DFT results

## monoclinic ordered Bi2Mo0.5W0.5O6 in C2
PET-OMat-S (machine-learned potential) results
volume: 14.4 Å^3/atom

## trigonal WNb5C3 in P3m1, Nb_{W}^{0}, calculated in a cell of 36 atoms
r2SCAN results
average outward relaxation of the first-neighbor shell around the defect: 0.029 Å
largest displacement magnitude among host-lattice atoms: 0.031 Å

## monoclinic ordered LiTe0.5S1.5(010) surface in P21/c, thickness t = 17.0 Å
TASK results
EA: 5.38 eV

## hexagonal Pd2HfMg in P63/mmc, Au_{Pd}, site fraction 1/16
SCAN+rVV10 results
mean density of states in a window of roughly ±0.4 eV centred on E_F: 0.559 states/eV per atom

## orthorhombic AuCuY2Mg3 in Amm2
r2SCAN+rVV10 results
mean density of states in a window of roughly ±0.4 eV centred on E_F: 0.587 states/eV per atom
mixing energy relative to Mg3Y2Cu2 and Mg3Y2Au2 in the Cmmm structure: -2.799 meV atom⁻¹

## orthorhombic PtY2 in Pnma, Pd_{Pt}, site fraction 1/8
PBEsol results
energy of substitution: 0.90 eV

## GaAl3PSb3 in R3m, neutral Ga vacancy, 32-atom cell, from the pure elements
r2SCAN results
E_f: 3.40 eV

## BaMgAsF, (100) film, about 11 Å thick (on the ordered crystal's own axes)
HSE06 results
VBM depth below vacuum: 4.09 eV

## SrLaTeSe in R3m, (11-20) surface, 6.6 Å film
HSE06 results
remark: doubtful: it includes the strain energy of another functional's geometry
surface energy σ: 0.71 J/m^2

## rhombohedral In2YCsBr6 in R3, Y_{In}^{0} (site 2 of 2), calculated in a cell of 30 atoms
r2SCAN results
average outward relaxation of the first-neighbor shell around the defect: -0.348 Å
largest displacement magnitude among host-lattice atoms: 0.730 Å

## BaSn3 in I4/mmm
WC results
remark: doubtful: it includes the strain energy of another functional's geometry
formation enthalpy: -0.55 eV per atom
lab value: BaSn3 (P63/mmc): formation enthalpy = -189 kJ/mol (relative to gray tin)

## Pt3NiAl4 in P4/mmm, Cu substituting for Pt (14-fold site), 1 in 12
GAM results
remark: doubtful: it includes the strain energy of another functional's geometry
energy of substitution: 1.18 eV